Simulation summary

HSE06 hybrid DFT run on TiSn4S5Se5, neutral missing Se atom (site 4 of 5) in a sheet, 30-atom cell finished: out-of-plane distance between the outermost atoms = 3.496 Å, average nearest-neighbor outward relaxation at the defect site = 0.124 Å, maximum host-atom displacement Δr_max = 0.613 Å
r2SCAN meta-GGA run on NbWS2Te2, neutral S-on-Te antisite defect (next to 2 Nb and 1 W) in a sheet, 36-atom cell finished: out-of-plane distance between the outermost atoms = 3.956 Å, average nearest-neighbor outward relaxation at the defect site = -0.030 Å, maximum host-atom displacement Δr_max = 0.164 Å
DFT (PBEsol) run on VSe2, neutral missing vanadium atom in a sheet, 36-atom cell finished: out-of-plane distance between the outermost atoms = 3.282 Å, average nearest-neighbor outward relaxation at the defect site = -0.285 Å, maximum host-atom displacement Δr_max = 0.424 Å
r2SCAN meta-GGA run on Hf3TaSe8, neutral missing Se atom (site 1 of 4) in a sheet, 36-atom cell finished: out-of-plane distance between the outermost atoms = 3.633 Å, average nearest-neighbor outward relaxation at the defect site = 0.403 Å, maximum host-atom displacement Δr_max = 0.458 Å
HSE06 hybrid DFT run on HBiSe2O6, neutral missing O atom (site 5 of 6) in a sheet, 30-atom cell finished: out-of-plane distance between the outermost atoms = 5.103 Å, average nearest-neighbor outward relaxation at the defect site = -0.464 Å, maximum host-atom displacement Δr_max = 0.539 Å
r2SCAN meta-GGA run on Si2Te3, neutral missing Si atom (4-fold site) in a sheet, 30-atom cell finished: out-of-plane distance between the outermost atoms = 3.627 Å, average nearest-neighbor outward relaxation at the defect site = -0.453 Å, maximum host-atom displacement Δr_max = 1.104 Å
HSE06 hybrid DFT run on ZrSe2Cl2, F on the Cl site in a sheet, 8.33% F finished: out-of-plane distance between the outermost atoms = 4.288 Å, ⟨dNN⟩ (dopant site, 2-fold coordination) = 2.168 Å, relative change in area per atom = -1.643 %
r2SCAN+rVV10 run on HMnCl3 in P-1, sheet, 1 layer (remark: not the ground state) finished: out-of-plane distance between the outermost atoms = 4.472 Å, unit cell dimension a = 3.648 Å, lattice constant b = 9.018 Å
r2SCAN meta-GGA run on ordered VSnS1.5Se2.5, neutral missing Se atom (site 1 of 5) in a sheet, 36-atom cell finished: out-of-plane distance between the outermost atoms = 3.343 Å, average nearest-neighbor outward relaxation at the defect site = 0.237 Å, maximum host-atom displacement Δr_max = 0.347 Å
r2SCAN meta-GGA run on WSeTe, Ga on the W site in a sheet, 25% Ga finished: out-of-plane distance between the outermost atoms = 3.570 Å, ⟨dNN⟩ (dopant site, 8-fold coordination) = 2.911 Å, relative change in area per atom = 8.351 %
DFT (PBEsol) run on LiCaCoH6, (110)-oriented film, about 9 Å thick, with Br for the outermost H finished: out-of-plane distance between the outermost atoms = 11.33 Å, distance from a substituent to the closest unsubstituted atom of the slab = 2.493 Å
HSE06+D3 run on PH4I in P4/nmm, sheet, 2 layers finished: out-of-plane distance between the outermost atoms = 9.222 Å, average interlayer spacing = 4.556 Å
r2SCAN meta-GGA run on Zr3TaSe8, neutral missing Zr atom (site 2 of 2) in a sheet, 36-atom cell finished: out-of-plane distance between the outermost atoms = 3.310 Å, average nearest-neighbor outward relaxation at the defect site = 0.082 Å, maximum host-atom displacement Δr_max = 0.170 Å
r2SCAN meta-GGA run on ordered HfS1.5Se0.5, neutral missing S atom (site 3 of 6) in a sheet, 36-atom cell finished: out-of-plane distance between the outermost atoms = 3.250 Å, average nearest-neighbor outward relaxation at the defect site = 0.367 Å, maximum host-atom displacement Δr_max = 0.371 Å
HSE06+D3 run on AuHS in Aem2, 2D form, 1 layer finished: out-of-plane distance between the outermost atoms = 4.013 Å, unit cell dimension a = 6.391 Å, lattice constant b = 6.450 Å
r2SCAN meta-GGA run on Sb6SeTe8, neutral missing Te atom (site 2 of 4) in a sheet, 30-atom cell finished: out-of-plane distance between the outermost atoms = 7.423 Å, average nearest-neighbor outward relaxation at the defect site = -0.154 Å, maximum host-atom displacement Δr_max = 0.524 Å
r2SCAN meta-GGA run on NbMo2SSe5, neutral S-on-Se antisite defect (site 2 of 5) in a sheet, 27-atom cell finished: out-of-plane distance between the outermost atoms = 3.421 Å, average nearest-neighbor outward relaxation at the defect site = -0.014 Å, maximum host-atom displacement Δr_max = 0.052 Å
HSE06 hybrid DFT run on Bi2Se2Te, S on the Se site (3-fold site) in a sheet, 25% S finished: out-of-plane distance between the outermost atoms = 7.111 Å, ⟨dNN⟩ (dopant site, 3-fold coordination) = 2.741 Å, relative change in area per atom = -0.956 %
HSE06+D3 run on ScAgP2Se6 in P-31c, 2D form, 3 layers (remark: doubtful: the cell may not be fully relaxed) finished: out-of-plane distance between the outermost atoms = 17.16 Å, average interlayer spacing = 6.819 Å
DFT (PBEsol) run on ordered GeSe0.5Te0.5, Li on the Ge site (3-fold site) in a sheet, 12.5% Li finished: out-of-plane distance between the outermost atoms = 3.090 Å, ⟨dNN⟩ (dopant site, 3-fold coordination) = 2.738 Å, relative change in area per atom = -3.671 %
r2SCAN meta-GGA run on Hf2S3Te, neutral Te-on-S antisite (site 3 of 3) in a sheet, 36-atom cell finished: out-of-plane distance between the outermost atoms = 3.850 Å, average nearest-neighbor outward relaxation at the defect site = 0.023 Å, maximum host-atom displacement Δr_max = 0.079 Å
r2SCAN meta-GGA run on HgI2, neutral missing I atom (site 1 of 3) in a sheet, 24-atom cell finished: out-of-plane distance between the outermost atoms = 6.978 Å, average nearest-neighbor outward relaxation at the defect site = 0.979 Å, maximum host-atom displacement Δr_max = 0.981 Å
HSE06 hybrid DFT run on Sr2CaI6, neutral missing Ca atom in a sheet, 45-atom cell finished: out-of-plane distance between the outermost atoms = 4.783 Å, average nearest-neighbor outward relaxation at the defect site = -0.078 Å, maximum host-atom displacement Δr_max = 0.666 Å
DFT (PBEsol) run on PbGe2Br6, neutral Pb-on-Ge antisite defect in a sheet, 27-atom cell finished: out-of-plane distance between the outermost atoms = 3.548 Å, average nearest-neighbor outward relaxation at the defect site = 0.195 Å, maximum host-atom displacement Δr_max = 0.252 Å
DFT (PBEsol) run on Hf3SSe2Te3, neutral Se-on-S antisite defect in a sheet, 36-atom cell finished: out-of-plane distance between the outermost atoms = 3.386 Å, average nearest-neighbor outward relaxation at the defect site = 0.019 Å, maximum host-atom displacement Δr_max = 0.032 Å
r2SCAN meta-GGA run on InAlSe3, As on the Se site (next to 3 Al) in a sheet, 2.78% As finished: out-of-plane distance between the outermost atoms = 6.679 Å, ⟨dNN⟩ (dopant site, 3-fold coordination) = 2.431 Å, relative change in area per atom = -0.697 %
r2SCAN meta-GGA run on Hf3S2SeTe3, neutral Se vacancy in a sheet, 36-atom cell finished: out-of-plane distance between the outermost atoms = 3.481 Å, average nearest-neighbor outward relaxation at the defect site = 0.429 Å, maximum host-atom displacement Δr_max = 0.430 Å
DFT (PBEsol) run on HCdOF, (010)-oriented film, about 11 Å thick (on the ordered crystal's own axes), with Cl for the outermost F finished: out-of-plane distance between the outermost atoms = 10.97 Å
r2SCAN meta-GGA run on ordered Hf0.8Ti0.2S0.2Se1.8, neutral Ti-on-Hf antisite defect (site 2 of 4) in a sheet, 30-atom cell finished: out-of-plane distance between the outermost atoms = 3.203 Å, average nearest-neighbor outward relaxation at the defect site = -0.080 Å, maximum host-atom displacement Δr_max = 0.099 Å
DFT (PBEsol) run on Sb2S3, neutral missing S atom (3-fold site) in a sheet, 30-atom cell finished: out-of-plane distance between the outermost atoms = 4.970 Å, average nearest-neighbor outward relaxation at the defect site = -0.163 Å, maximum host-atom displacement Δr_max = 0.511 Å
r2SCAN meta-GGA run on V2CdBr6, neutral vanadium-on-Br antisite defect (next to 3 V) in a sheet, 27-atom cell (remark: not the ground state; doubtful) finished: out-of-plane distance between the outermost atoms = 3.344 Å, average nearest-neighbor outward relaxation at the defect site = -0.363 Å, maximum host-atom displacement Δr_max = 0.428 Å
r2SCAN meta-GGA run on CuC3NH4I, neutral missing N atom in a sheet, 40-atom cell finished: out-of-plane distance between the outermost atoms = 5.357 Å, average nearest-neighbor outward relaxation at the defect site = -0.281 Å, maximum host-atom displacement Δr_max = 1.369 Å